Calculated properties

Calculations on a free-standing (111) film of 8 cation layers cut from polar orthorhombic (Pca21) Hf0.5Zr0.5O2 (polar axis c, Hf and Zr in alternate planes, bare) with r2SCAN+rVV10 (remark: not checked against measurements) yield a mean bond length of O bound to 2 cations (at the polarization's positive face) of 2.05 Å, a mean Bader charge of O bound to 2 cations (at the polarization's positive face) of -1.31 e, a mean bond length of O bound to 3 cations (at the polarization's positive face) of 2.15 Å, a mean Bader charge of O bound to 3 cations (at the polarization's positive face) of -1.34 e, a mean bond length of O bound to 4 cations (at the polarization's positive face) of 2.18 Å and a mean Bader charge of O bound to 4 cations (at the polarization's positive face) of -1.35 e.

With r2SCAN-D4//ωB97X-D3(BJ), we obtain for gaseous GaO (name: gallium monoxide) (remark: not checked against measurements) a vertical ionization energy of 10.15 eV, an adiabatic ionization energy of 9.96 eV, a vertical electron affinity of 2.45 eV and an anion vertical detachment energy of 2.45 eV.